formula & symmetry & method & result \\
\hline
tetragonal tristrontium silicate & P4/ncc & r²SCAN & basal-plane hole effective mass 1.6 m_e; hole mass parallel to the c-axis 10 m_e \\
rhombohedral K$_2$Hf(BO$_3$)$_2$ & R$\bar{3}$m & r²SCAN & basal-plane hole effective mass 1.2 m_e; hole mass parallel to the c-axis 33 m_e \\
monoclinic ZnSnSbAs & Cc & r2SCAN+rVV10 & hole effective mass at 13 degrees from the crystallographic c direction 0.074 m_e; b-axis hole mass m$_h$,b 0.44 m_e; hole effective mass at 13° from the a* axis 1.1 m_e \\
monoclinic Rb$_4$Ba$_2$SnP$_4$ & Cc & r2SCAN+rVV10 & hole effective mass at 24 degrees from the crystallographic c direction 1.8 m_e; b-axis hole mass m$_h$,b 1.8 m_e; hole eff. mass (10° from [101]) 2.7 m_e \\
trigonal AgCoRhF$_6$ & P312 & r2SCAN+U & basal-plane hole effective mass 7.3 m_e; hole mass parallel to the c-axis 2.6 m_e \\
monoclinic Ca$_2$RuIrO$_6$ & C2/m & r²SCAN & b-axis hole mass m$_h$,b 1.7 m_e; hole effective mass at 22 degrees from the crystallographic c direction 11 m_e \\
Mg4SnN4 & P-1 & r²SCAN & hole eff. mass (3° from [110]) 0.48 m_e; hole eff. mass (14° from [10$\bar{1}$]) 3.4 m_e; hole eff. mass (30° from [1$\bar{1}$0]) 3.6 m_e \\
P$_{4}$PaSr$_{2}$Tb & #10 & r2SCAN+rVV10 & hole eff. mass (12° from [101]) 0.24 m_e; b-axis hole mass m$_h$,b 0.59 m_e; hole eff. mass (10° from [10$\bar{1}$]) 2.1 m_e \\
monoclinic LaTi$_6$O$_{12}$ & Cm & r2SCAN+U & b-axis hole mass m$_h$,b 4.1 m_e; hole eff. mass (6° from a) 46 m_e \\
monoclinic TlAlV$_2$O$_8$ & C2/m & r²SCAN & m$_h$* (18° from c*) 1.2 m_e; b-axis hole mass m$_h$,b 1.2 m_e; hole eff. mass (18° from a) 2.8 m_e \\
rhombohedral potassium hexafluoroarsenate & R$\bar{3}$m & r²SCAN & basal-plane hole effective mass 3.3 m_e; hole mass parallel to the c-axis 9.0 m_e \\
monoclinic Tl$_2$FeP$_2$O$_6$ & C2/m & r2SCAN+U & b-axis hole mass m$_h$,b 4.0 m_e \\
LiAgTc2O8 & P-3m1 & r²SCAN & basal-plane hole effective mass 7.8 m_e \\
Ba4N2BrCl & R-3m & r2SCAN+rVV10 & basal-plane hole effective mass 1.8 m_e; hole mass parallel to the c-axis 3.2 m_e \\
rhombohedral RbHoSeS & R3m & r2SCAN+rVV10 & basal-plane hole effective mass 0.56 m_e; hole mass parallel to the c-axis 4.3 m_e \\
monoclinic copper germanium sulfide & Cc & r²SCAN & m$_h$* (4° from c*) 0.29 m_e; b-axis hole mass m$_h$,b 1.5 m_e; hole eff. mass (4° from a) 2.5 m_e \\
tetragonal Zn$_2$GaPN$_4$ & I$\bar{4}$ & r²SCAN & basal-plane hole effective mass 1.0 m_e; hole mass parallel to the c-axis 1.4 m_e \\
monoclinic CsRb$_3$Mg$_2$Sn$_2$ & Pm & r²SCAN & hole eff. mass (11° from [10$\bar{1}$]) 0.99 m_e; b-axis hole mass m$_h$,b 2.4 m_e; hole eff. mass (13° from [101]) 5.0 m_e \\
monoclinic CaAuO$_2$ & C2/m & r²SCAN & b-axis hole mass m$_h$,b 0.34 m_e; m$_h$* (30° from c*) 0.91 m_e; hole eff. mass (3° from [101]) 2.7 m_e \\
rhombohedral Bi$_2$NiGaO$_6$ & R3 & r2SCAN+U & basal-plane hole effective mass 8.3 m_e; hole mass parallel to the c-axis 2.6 m_e \\
NaAlH3BP2O10 & C2/c & r²SCAN & m$_h$* (2° from c*) 5.5 m_e; b-axis hole mass m$_h$,b 8.0 m_e; hole eff. mass (2° from a) 20 m_e \\
tetragonal TlICl & I4/mmm & r2SCAN+rVV10 & basal-plane hole effective mass 1.2 m_e \\
RbSO3F & Pnma & r²SCAN & hole effective mass along [100] 8.3 m_e; b-axis hole mass m$_h$,b 29 m_e \\
CuSrTe$_{3}$Y & #63 & r2SCAN+rVV10 & hole effective mass along [100] 0.46 m_e; hole mass parallel to the c-axis 0.48 m_e; b-axis hole mass m$_h$,b 1.1 m_e \\